the reaction Sc(N(CH3)2)2* + H* → Sc(N(CH3)2)* + HN(CH3)2* on Sc/Si-terminated ScSi(010) (axes c < a < b) by r²SCAN+rVV10//rev-vdW-DF2 (remark: the same calculation in rev-vdW-DF2 missed its lab check; the saddle is only one stage's, and another may be higher; a lower minimum lies just before the saddle; DFT didn't follow the whole path) → activation barrier from the separately adsorbed reactants 1.72 eV
organosilicate glass (SiCOH) with one methyl group to three Si (modelled as Si30C10O55H30), reaction Si-CH3 + CH3OH → Si-OCH3 + CH4 of one molecule with one Si-CH3 bond, mean over 3 typical bonds by r²SCAN+rVV10 (remark: barely checked against measurements; the glass is a bond-switching model; probably about 0.2 eV too low, to judge by coupled cluster on molecules) → transition-state energy (relative to the free gas and the empty glass) 1.54 eV, activation barrier (from the molecule's lowest state beside the bond) 1.92 eV
amorphous In-Zn oxide (In:Zn = 2:1), Zn atom (bonded to 4 O at 1.94 to 2.03 Å), defect-free, quenched sample 8 by r2SCAN meta-GGA (remark: such values missed their lab check; a learned potential made the glass) → quadrupole coupling C_Q of ⁶⁷Zn -21.5 MHz, field-gradient asymmetry η 0.26
rutile SnO₂(110) hydroxylated to 4.7 terminal OH and 4.7 bridging OH per nm², adsorbed product of the step OH* + N2H4 → NHNH2* + H2O, coverage = 0.78/nm2 by r²SCAN on r²SCAN+rVV10 geometries (remark: the product may have lower forms) → shift of the vacuum level by the adsorbate (relative to the adsorbate-free surface) -0.47 eV
Ta (space group P42/mnm), interstitial Pd by optB86b-vdW on r²SCAN geometries (remark: not checked against measurements) → solution energy (against bulk Pd) 2.41 eV
elementary step HBr* → Br* + H* on the (110) surface of tetragonal MoSi₂ terminated by both Mo and Si by rev-vdW-DF2 (remark: this method missed its lab check; the saddle is mainly another motion than the bond's breaking) → activation barrier from the adsorbed reactant 0.06 eV, energy of the transition state relative to the gas-phase reactant -0.55 eV
the aqueous cleavage of the Mo-O bond of MoO2(OH)-OMoO2OH (a cluster model of MoO3) by water, no further explicit waters, etchant at 1 mol/L, hydrolysis by ωB97M-V/SMD//B3LYP-D4 (remark: this method missed its lab check; includes the metal's uptake of water; the metal may hold too few waters; forms with a further bridge, which can be much lower, were left out) → Gibbs energy of the reactant complex relative to the separated reactants (25 °C) 7.6 kJ/mol, Gibbs energy of the transition state relative to the separated reactants (Mo-O breaks, 25 °C) 32.5 kJ/mol, Gibbs energy of the product complex relative to the separated reactants (25 °C) 28.1 kJ/mol
3C-SiC crystal (F-43m) with 1.5×10²¹ magnesium atoms per cubic centimeter incorporated on 3.12% of its carbon sites, neutral dopants in a periodic supercell, lattice constants fixed at the undoped r2SCAN values, 3m site symmetry, without SOC by LAK on r²SCAN geometries (remark: not checked against measurements; another form is close in energy, and other methods may prefer it; one dopant per cell can't show mixed charge states) → number of free carriers per dopant in the host's bands 0.00
the gas-phase ligand exchange Hf(CH3)3I + Al(CH3)3 → Hf(CH3)4 + Al(CH3)2I by r²SCAN-D4//ωB97X-D3(BJ) (remark: not checked against measurements) → reaction enthalpy at 298 K 38.2 kJ/mol
Y₂Si₂O₇ in non-crystalline form, one N2 molecule, lowest-energy interstitial site of one cell, centre 2.39 Å from the nearest pristine host atom, shortest contact with the host N···O 2.54 Å by rev-vdW-DF2 on r²SCAN+rVV10 geometries (remark: not checked against measurements; a learned potential made the glass) → solution energy (from the free gas, negative if bound) 0.65 eV
Ni1 Si2 (space group Fm3̄m), diffusion of interstitial C by r²SCAN + harmonic transition-state theory (remark: not checked against measurements; most of the impurity would be trapped at vacancies, so a measured diffusivity would be lower) → log10 of the diffusivity in m²/s (100 °C) -13.8, log10 of the diffusivity in m²/s (400 °C) -10.6, log10 of the diffusivity in m²/s (800 °C) -9.2, activation energy of diffusion (Arrhenius slope at 400 °C) 0.52 eV, log10 of the diffusion prefactor D0 in m²/s (400 °C) -6.7
reaction Ru(CH2CHCHCH2)(PhEt)* → Ru(CH2CHCHCH)(PhEt)* + H* on Ru(10-11), PhEt: ethylbenzene by harmonic transition-state theory on rev-vdW-DF2 (remark: this method missed its lab check on barriers; an adsorbate's ring lies on the surface, and has nearly left its metal) → log10 of the forward rate constant in s⁻¹ (200 °C) 10.6, log10 of the forward rate constant in s⁻¹ (300 °C) 11.0, log10 of the forward rate constant in s⁻¹ (400 °C) 11.3
monoclinic ZrO₂ (space group P2₁/c), N(O)-La(Zr), most favourable atomic arrangement for each defect charge by r2SCAN meta-GGA (remark: not checked against measurements) → relaxation volume (charge +3, Fermi level at the valence band top) 21.3 Å³, relaxation volume (charge +3, Fermi level at the conduction band bottom) 21.7 Å³
Si2 Zr1 (space group Cmcm), He trapped at a vacancy of Si, most stable inequivalent Si site, He with 4 Zr + 6 Si neighbours, including the vacancy formation energy, gaseous He reference, Si removed to elemental Si by r2SCAN meta-GGA (remark: not checked against measurements) → solution energy (without zero-point energy) 2.17 eV, solution energy (with zero-point energy) 2.23 eV
overall reaction TiI₄ (g) + 6SiH₃Cl (g) → TiSi₂ (s) + SiI₄ (g) + 3SiH₂Cl₂ (g) + 6H₂ (g) by RPBE//rev-vdW-DF2 (remark: this method missed its lab check, putting depositions too far uphill) → electronic reaction energy 0.30 eV, reaction free energy with each gas at 1 bar (200 °C) -1.07 eV, reaction free energy with each gas at 1 bar (300 °C) -1.32 eV, reaction free energy with each gas at 1 bar (400 °C) -1.57 eV
clean Cu₂O(111) surface, surface Cu atom (bonded to O, and to C of the adsorbate; 0.7 Å below the adsorbate-free surface's top heavy atom) beside reacted SiMe3Cl (split into C3H9Si (on Cu and O) and Cl (on Cu)), coverage = 0.81/nm2 by HSE06 ΔSCF on r²SCAN+rVV10 geometries (remark: its lab check passed, but had no case like this; another termination may be more stable; the surface is metastable, as it has a lower form; includes a rearrangement of the slab; other products may be lower; less sure for a transition metal in a compound) → core-level Cu 2p3/2 binding-energy shift (relative to the substrate's own line) 0.46 eV